Task: estimate the LDA result for Ba2 Cs1 I2 P1 (#187) (constrained to the CsBa2PBr2 lattice) (remark: doubtful: differences from other cells or methods may come from unequal k-meshes, smearings or other settings).
Answer: orientationally averaged electronic relative permittivity ε_r,∞ 5.975 and long-wavelength refractive index n_∞ averaged over polarisation directions 2.444